Computed values

Task: estimate the r2SCAN+rVV10 shifted to the HSE06 gap result for NaBaAsS3 (P21/c).
Answer: RI at 589 nm (16° from the c axis) 2.24, b-axis refractive index at 589 nm 2.42 and refractive index at 589 nm for light polarized at 31° to a 2.48

Task: estimate the r2SCAN shifted to the HSE06 gap result for CaTe2O5 (Pbcn, #60).
Answer: refractive index na at 589 nm 1.95, b-axis refractive index at 589 nm 2.00 and refractive index for 589 nm light polarised parallel to the c-axis 1.97

Q: What does r2SCAN+U+rVV10 shifted to the HSE06 gap give for TlVSbCl6 (P312, #149)?
A: The ordinary index no at 589 nm (E ⊥ c) is 2.09 and the refractive index for 589 nm light polarised parallel to the c-axis is 2.06.

Task: estimate the r2SCAN+rVV10 shifted to the HSE06 gap result for the samarium uranium selenide Sm2USe5 (Pnma, #62).
Answer: refractive index na at 589 nm 3.07, b-axis refractive index at 589 nm 3.54 and refractive index for 589 nm light polarised parallel to the c-axis 3.16

Q: What does r2SCAN shifted to the HSE06 gap give for K2Li4AsP (Pmm2, #25)?
A: The refractive index na at 589 nm is 2.52, the b-axis refractive index at 589 nm is 2.82 and the refractive index for 589 nm light polarised parallel to the c-axis is 2.78.

Q: What does r2SCAN shifted to the HSE06 gap give for the thallium copper indium fluoride TlCuInF6 (Imma, #74)?
A: The refractive index na at 589 nm is 1.56, the b-axis refractive index at 589 nm is 1.52 and the refractive index for 589 nm light polarised parallel to the c-axis is 1.52.

Q: What does r2SCAN shifted to the HSE06 gap give for NaAuS3 (C2/c)?
A: The b-axis refractive index at 589 nm is 2.21, the RI at 589 nm (9° from the c axis) is 2.34 and the n (λ = 589 nm, E nearly ⊥ bc) is 2.89.

Task: estimate the r2SCAN shifted to the HSE06 gap result for the sodium silver zinc chloride NaAgZnCl4 (Imma, #74).
Answer: refractive index na at 589 nm 1.79, b-axis refractive index at 589 nm 1.81 and refractive index for 589 nm light polarised parallel to the c-axis 1.80